| Formula | Space group | System | Theory | Magnetic moment [μB/atom] |
|---|---|---|---|---|
| USiO4 | #88 | - | LDA (VWN) | 0.3 |
| UAs (uranium arsenide) | #221 | (110)-oriented surface, d_slab = 14.6 Å | HSEsol | 1.5 |
| AuCoF6 (gold cobalt fluoride) | #2 | 2D slab, 1-layer | rVV10 | 0.5 |
| Rh2Ni3 intermetallic | #166 | (10-11)-oriented surface, d_slab = 6.7 Å | HSE | 0.8 |